| Compound | Symmetry | System | Functional | Remark | Isotropic ²⁷Al HFCC [MHz] | b(²⁷Al) = (A_∥ − A_iso)/2 [MHz] |
|---|---|---|---|---|---|---|
| wurtzite aluminum nitride | - | complex of Zn at the Al position and Si at the Al position (Zn(Al)–Si(Al)), charge +1, spin 1/2, about C1 symmetry, nucleus: Al with 4 N at 1.87 to 1.90 Å, 1.9 Å from the atom with the most spin | DD-PBE0 on HSE06 geometries | the isotropic part lacks core polarization | -23.4 | 0.99 |
| alpha-alumina | R-3c | Co at the Al position (Co(Al)), charge -1, spin 3/2, about C3 symmetry, nucleus: Al with 6 O at 1.86 to 1.98 Å, 3.44 Å from the atom with the most spin, mean of 3 alike | DD-PBE0 on HSE06 geometries | the isotropic part lacks core polarization | 0.68 | 0.52 |
| α-quartz silica | P3_221 | complex of a Li interstitial defect and Al at the Si position (Li(i)–Al(Si)), charge -1, spin 1/2, about C1 symmetry, nucleus: Al with 4 O at 1.70 to 1.76 Å and 1 Li at 2.56 Å, part of the defect, 5.06 Å from the atom with the most spin | PBEsol on HSE06 geometries | this charge is never the stable one; the isotropic part lacks core polarization | 0.74 | 0.16 |
| baddeleyite (zirconia) | - | complex of C at the O position and Al at the Zr position (C(O)–Al(Zr)), charge +2, spin 1/2, on the O site with 3 Zr at a mean 2.09 Å, about C1 symmetry, nucleus: Al with 4 O at 1.81 to 1.94 Å and 1 C at 1.94 Å, part of the defect, 1.94 Å from the atom with the most spin | HSE06 | the isotropic part lacks core polarization | 101 | 8.08 |